First-principles data

| Compound | System | Method | Remark | d_min(Ni–Se), q = +1 [Å] | Nickel displacement from the lattice site in the +1 charge state [Å] |
|---|---|---|---|---|---|
| monoclinic arsenic triselenide | As-site Ni, 4e site, 3-fold Se coordination, ⟨d⟩ = 2.42 Å | r2SCAN+rVV10 | this charge state isn't settled | 2.33 | 0.49 |